Computed values

Within r²SCAN with HSE06 band edges, La vacancy in H-type La2Si2O7 (P-1) (site 2i at 0.24 0.72 0.35, in the growth that favours it most) (remark: further charges may be stable) is found to have a formation energy with Fermi level at valence band top (charge +1) of 4.84 eV, a formation energy with Fermi level at valence band top (charge 0) of 6.29 eV, a formation energy with Fermi level at valence band top (charge -1) of 8.31 eV, a formation energy with Fermi level at valence band top (charge -2) of 8.88 eV and a formation energy with Fermi level at valence band top (charge -3) of 10.98 eV.

A V_{O}^× center in tetragonal CaLa2Cu2O6 (I4/mmm) (site 8g at 0 0.5 0.08, O-rich) was studied in r²SCAN, where its unrelaxed formation energy equals 3.59 eV and its change of net moment equals 0.0 μB.

Within r²SCAN on a learned potential's paths, O migration by the vacancy mechanism in Ruddlesden-Popper Sr2TiO4 (I4/mmm) (charge: -2, path: the easiest that leads in all three directions) is found to have a migration barrier in all three directions of 1.57 eV.

Within HSE06, the Al_{Zn}–Al_{Zn} center in sphalerite ZnSe is found to have a binding energy (positive if they attract) (Al_Zn(+1) + Al_Zn(+1) → Al_Zn–Al_Zn(+2)) of -0.41 eV.

Mg3ZnCl8 (R-3m) was studied in r²SCAN+rVV10, where its volume equals 21.8 Å³ per atom.

Sn on Bi's site in SrBiO2Br (Cmcm) was studied in HSE06, where its transition level above valence band (+1/0) equals 1.59 eV, its transition level below conduction band (+1/0) equals 2.66 eV, its transition level above valence band (0/-1) equals 2.07 eV and its transition level below conduction band (0/-1) equals 2.18 eV.

A substitutionally disordered alloy of Y0.875Gd0.125TiO3 (Pnma) was studied in r²SCAN+U, where its formation energy equals -3.59 eV per atom.

Within r²SCAN, the (001) surface of δ′-Ti2N (I41/amd) (ending in Ti over N) is found to have a work function of 3.59 eV.

One cadmium and one mercury atom with their lattice sites swapped in cubic ordered Hg0.25Cd0.75Te (P-43m) (charge: 0) was studied in r²SCAN+rVV10, where its energy to exchange two nearby atoms equals -0.01 eV.

monoclinic Pd5As (C2/m) was studied in r²SCAN, where its nearest neighbours (Pd–As) equals 2.46 Å.

Within r²SCAN+rVV10, a (100) slab of monoclinic La6SiSe2S3 (C2/m) (outermost layer La2SeS, subsurface La2SiS) is found to have a surface energy of 0.67 J/m².

A (101) slab of tetragonal SrCu2(BO3)2 (I-42m) (outermost layer CuO2, subsurface O, from the bulk band edges) was studied in HSE06, where its electron affinity equals 2.48 eV.

Within r²SCAN with HSE06 band edges, a V_{Sn} center in tetragonal Ag2BeSnS4 (I-4) (remark: further charges may be stable) is found to have a unpaired electrons (charge +2) of 0.00, a unpaired electrons (charge +1) of 1, a unpaired electrons (charge -1) of 1 and a unpaired electrons (charge -2) of 0.00.

Within PBE0, Ti on Hf's site next to interstitial O in monoclinic HfO2 (P21/c) is found to have a binding energy (positive if they attract) (Ti_Hf(0) + O_i(+2) → Ti_Hf–O_i(+2)) of 0.46 eV, a binding energy (positive if they attract) (Ti_Hf(0) + O_i(+1) → Ti_Hf–O_i(+1)) of 0.34 eV, a binding energy (positive if they attract) (Ti_Hf(0) + O_i(0) → Ti_Hf–O_i(0)) of 0.06 eV, a binding energy (positive if they attract) (Ti_Hf(0) + O_i(-2) → Ti_Hf–O_i(-2)) of 0.29 eV, a binding energy (positive if they attract) (Ti_Hf(-1) + O_i(-2) → Ti_Hf–O_i(-3)) of -0.06 eV and a binding energy (positive if they attract) (Ti_Hf(-2) + O_i(-2) → Ti_Hf–O_i(-4)) of -0.30 eV.

Within PBE0, F on O's site next to Ga on Hf's site in HfZrO4 (Pc) (an ordered alloy) (remark: the host may rearrange around F_O–Ga_Hf(-2)) is found to have a binding energy (positive if they attract) (F_O(-1) + Ga_Hf(-1) → F_O–Ga_Hf(-2)) of 1.11 eV.

A (001) slab of monoclinic BaMgIn11 (C2/m) (outermost layer BaIn2, subsurface 2 In and, on the other side, outermost layer 2 In, subsurface 2 In and MgIn) was studied in r²SCAN, where its mean surface energy equals 0.38 J/m² and its mean tensile surface stress averaged over directions equals 0.4 N/m.

Within r²SCAN with HSE06 band edges, a Nb_{Zr} center in monoclinic La2Zr2O7 (C2/m) is found to have an emission width at 300 K (hole capture at charge 0) of 0.74 eV.

A Li_{i} center in alpha-Bi2O2(SeO3) (Aem2) (in the growth that favours it most) was studied in r²SCAN+rVV10 with HSE06 band edges (remark: further charges may be stable), where its formation energy with Fermi level in mid gap equals 1.07 eV.

The (010) surface of Y2WO6 (P212121) (ending in half a plane of Y over 4 O, 3 O, YO, Y, 3 O, W2O, W2O, 3 O, Y, YO, 3 O, 4 O, 4 Y and 4 O, from the bulk band edges) was studied in r²SCAN, where its electron affinity equals 2.29 eV.

A Si_{i} center in monoclinic Ba2SiSe4 (P21/m) was studied in r²SCAN+rVV10 with HSE06 band edges, where its transition level above valence band (-1/-2) equals 2.62 eV and its transition level below conduction band (-1/-2) equals 0.63 eV.

A substitutionally disordered alloy of LaTi0.875Sc0.125O3 (Pnma) was studied in HSE06, where its theoretical band gap equals 1.91 eV.

Within PBE0, the F_{O}–V_{O} center in C-type Y2O3 is found to have a binding energy (positive if they attract) (F_O(+1) + v_O(+2) → F_O–v_O(+3)) of -0.51 eV, a binding energy (positive if they attract) (F_O(+1) + v_O(+1) → F_O–v_O(+2)) of -0.26 eV, a binding energy (positive if they attract) (F_O(+1) + v_O(0) → F_O–v_O(+1)) of 0.06 eV, a binding energy (positive if they attract) (F_O(0) + v_O(0) → F_O–v_O(0)) of 0.13 eV and a binding energy (positive if they attract) (F_O(-1) + v_O(-1) → F_O–v_O(-2)) of -0.04 eV.

Within r²SCAN with HSE06 band edges, a Si_{i} center in orthorhombic MgSiN2 (in the growth that favours it most) is found to have a formation energy with Fermi level in mid gap of 7.31 eV.

Within HSE06, a (101) slab of orthorhombic La2BiCuS5 (Pnma) (outermost layer a half-occupied layer of S, subsurface S, from the bulk band edges) is found to have an ionization energy of 6.24 eV.